ScNiAs (F-43m) | r2SCANh | net moment 0.00 μB/atom